First-principles data

| compound | symmetry | system | functional | remark | result |
|---|---|---|---|---|---|
| HfTaNbC$_3$ | Imm2 | (010)-oriented surface, 11.2 Å slab | PBEsol | - | vacuum work function 3.50 eV |
| TaMoS4 | P-6m2 | Re substituting for Mo, 1 in 4 | optB88-vdW | doubtful: it includes the strain energy of another functional's geometry | substitution energy 1.47 eV |